Calculated properties

Mg4Bi2AsPO12 (Amm2) / r2SCAN (remark: doubtful: the cell and its end members may not have kept one structure) / enthalpy of mixing ΔH_mix from the Cmcm end members Mg2BiPO6 and Mg2BiAsO6 3.201 meV/atom